Simulation summary

We ran vdW-DF-cx on orthorhombic Mg$_{2}$SnZnO$_{4}$ in #25 (remark: without LO-TO splitting) and found that its highest zone-center phonon frequency is 526 cm⁻¹. We ran HSE06 on orthorhombic BeHg$_{3}$S$_{2}$Se$_{2}$ in #42 (-2% (001) biaxial strain) (remark: without LO-TO splitting) and found that its highest zone-center phonon frequency is 519 cm⁻¹. We ran Stillinger-Weber (force field) on Hg4CdSe4Te in Imm2 (remark: without LO-TO splitting) and found that its highest zone-center phonon frequency is 236 cm⁻¹. When 15R-silicon carbide (-0.8% strain applied along the [11$\bar{2}$0] axis) is calculated with HSE06 (remark: without LO-TO splitting), the highest zone-center phonon frequency is 963 cm⁻¹. In the lab, unstrained SiC (15R, R3m) shows a highest zone-centre phonon of 965 cm⁻¹ (Raman). When PbTi4O9 in C2 is calculated with PBEsol (remark: without LO-TO splitting), the highest zone-center phonon frequency is 842 cm⁻¹. We ran HSE06 on tetragonal LaLu$_{2}$In$_{3}$ in #123 (remark: without LO-TO splitting) and found that its highest zone-center phonon frequency is 124 cm⁻¹. We ran SevenNet-0 (machine-learned potential) on La2InAl in Fm-3m (remark: without LO-TO splitting) and found that its highest zone-center phonon frequency is 123 cm⁻¹. We ran r2SCAN on trigonal Sn$_{6}$S$_{5}$Se in #164 (at the lattice parameters of Pb$_{6}$S$_{5}$Se) (remark: without LO-TO splitting) and found that its highest zone-center phonon frequency is 206 cm⁻¹. When hexagonal SrHgSi in #194 (+2.4% [0001] uniaxial strain, lateral dimensions fixed) is calculated with PBEsol (remark: without LO-TO splitting), the highest zone-center phonon frequency is 261 cm⁻¹. We ran optPBE-vdW on tetragonal ScZrRuCo in #99 (remark: without LO-TO splitting) and found that its highest zone-center phonon frequency is 296 cm⁻¹. When BaHBrCl in Pm (+1% biaxial strain in the (001) plane) is calculated with PBEsol (remark: doubtful: two programs disagree under PBEsol; without LO-TO splitting), the highest zone-center phonon frequency is 4122 cm⁻¹. We ran SevenNet-l3i5 (machine-learned potential) on orthorhombic RbSr$_{2}$TaO$_{5}$ in #71 (remark: without LO-TO splitting) and found that its highest zone-center phonon frequency is 673 cm⁻¹.